Simulation summary

r²SCAN+rVV10 gives the reaction Te (adatom) + P (top layer) → Te (top layer) + P (adatom) (incorporation of an adatom) on bare InP(110) surface (slab model with a 1.47 nm² lateral cell) a mean length of the Te atom's bonds to the host (as an adatom) of 3.01 Å and a mean length of the Te atom's bonds to the host (in the top layer) of 2.91 Å.